Simulation summary

formula & space group & case & method & remark & result \\
\hline
WN & Pm-3m, No. 221 & Ni hopping between interstitial positions & PBEsol on r²SCAN geometries & not checked against measurements; a lower path may be missing & migration barrier (in all three dimensions) 5.44 eV; solution energy at the highest saddle (against bulk Ni) 7.08 eV \\
Si vacancy on the Hf-terminated (110) surface of CuAl$_2$-type Hf$_2$Si & - & lowest-energy displacement pattern found for the top atoms in the termination's own unit cell & PBEsol & the same calculation in r2SCAN missed its lab check on pure metals' adatoms; this form of the face wouldn't be stable in equilibrium & migration barrier (along [1-1-1]) 0.90 eV; activation energy of diffusion, formation plus migration (along [1-1-1], stoichiometric crystal at 300 °C) 2.25 eV; migration barrier (across [1-1-1]) 1.58 eV; activation energy of diffusion, formation plus migration (across [1-1-1], stoichiometric crystal at 300 °C) 2.92 eV \\
diffusion of the interstitial H along the Σ13 (510)[001] symmetric tilt grain boundary in diamond-cubic Si & - & charge +1 & HSE06 & not checked against measurements; no finite-size charge correction & migration barrier (along [001]) 0.91 eV; migration barrier (along [1-50]) 0.92 eV; migration barrier in the easiest direction minus the bulk's 0.41 eV \\
Al & - & vacancy-mediated vanadium diffusion on the Al sublattice, path: the lowest for long-range travel & r2SCAN & - & migration barrier 1.81 eV \\
Ru & - & migration of the W$_\text{Ru}$–v$_\text{Ru}$ pair, path: the lowest for long-range travel & r2SCAN & - & migration barrier 2.39 eV \\
diffusion of the Si vacancy along the (211) twin boundary in C11b WSi2 & - & - & RPBE & not checked against measurements & migration barrier (along [1-20]) 0.88 eV; migration barrier (along [21-5]) 0.88 eV; migration barrier in the easiest direction minus the bulk's 0.26 eV; migration barrier in the easiest direction minus the bulk's, plus the segregation energy -0.61 eV \\
WC & P-6m2, No. 187 & Co diffusion by exchange with a vacancy, substituting for W, as a complex with a vacant W site & PBEsol on r²SCAN geometries & not checked against measurements; activation energies built on it missed their lab check & migration barrier (within the (001) plane) 3.58 eV; upper bound on the migration barrier (in all three dimensions) 4.21 eV; top of the highest hop in which the guest moves (above the lowest guest-vacancy pair) 2.62 eV \\
Ge & - & Ta hopping between interstitial positions, path: the lowest for long-range travel, charge +2 & r2SCAN & - & migration barrier 1.31 eV \\
ZrSiO$_4$ & I4$_1$/amd, No. 141 & Na hopping between interstitial positions, path: the lowest for long-range travel along one line, charge +1 & PBEsol & not checked against measurements & migration barrier 0.15 eV; migration volume (positive if pressure raises the barrier) 0.5 Å³; slope of the migration barrier with tensile biaxial strain in the (001) plane -23 meV/%; slope of the migration barrier with tensile strain under uniaxial stress along [100] -11 meV/% \\
TiN & - & F hopping between interstitial positions, path: the lowest for long-range travel & RPBE & not checked against measurements & migration barrier 0.94 eV; migration volume (positive if pressure raises the barrier) 2.3 Å³; slope of the migration barrier with tensile biaxial strain in the (001) plane (minimum over orientations) -344 meV/%; slope of the migration barrier with tensile biaxial strain in the (001) plane (maximum over orientations) 86 meV/%; slope of the migration barrier with tensile strain under uniaxial stress along [100] (minimum over orientations) -140 meV/%; slope of the migration barrier with tensile strain under uniaxial stress along [100] (maximum over orientations) 211 meV/% \\
adsorbed Rh atom on Si-terminated RhSi(001) (MnP type) & - & most stable termination, unreconstructed & PBEsol & the same calculation in r2SCAN missed its lab check on pure metals' adatoms; its lowest form is Si vacancy plus Si adatom plus Rh adatom; a lower path may exist; may depend on the cell's size; this ideal face wouldn't be stable in equilibrium & migration barrier (across [010]) 1.90 eV; activation energy of diffusion, formation plus migration (across [010], stoichiometric crystal at 300 °C) 2.18 eV; migration barrier counted from the lowest metastable state on its path (across [010]) 1.80 eV \\
MoSi$_2$ & I4/mmm, No. 139 & Ru hopping between interstitial positions & RPBE on r²SCAN geometries & not checked against measurements & migration barrier (within the (001) plane) 2.14 eV; migration barrier (in all three dimensions) 2.61 eV \\
Al$_2$La & Fd-3m, No. 227 & La_Al-V_Al pair & r2SCAN & this method missed its lab check on diffusion in compounds & migration barrier 1.73 eV; activation energy of diffusion, formation plus migration (stoichiometric crystal at 300 °C) 4.40 eV \\
monoclinic ZrO$_2$ & - & H hopping between interstitial positions, path: the lowest for long-range travel within one plane, charge +1 & HSE06 & not checked against measurements & migration barrier 0.48 eV \\
diffusion of the Si self-interstitial in bulk Pnma NiSi & - & - & r²SCAN+rVV10 & the same calculation in r2SCAN missed its lab check; the defect's lowest form includes an antisite, and might come apart & migration barrier 1.16 eV \\
CaSi & Cmcm, No. 63 & Si_Ca-V_Ca pair & PBEsol & the same calculation in r2SCAN missed its lab check on diffusion in compounds; a lower path may exist & migration barrier (along a) 0.87 eV; activation energy of diffusion, formation plus migration (along a, stoichiometric crystal at 300 °C) 4.24 eV; migration barrier (along b) 0.87 eV; activation energy of diffusion, formation plus migration (along b, stoichiometric crystal at 300 °C) 4.24 eV; migration barrier (along c) 0.70 eV; activation energy of diffusion, formation plus migration (along c, stoichiometric crystal at 300 °C) 4.06 eV \\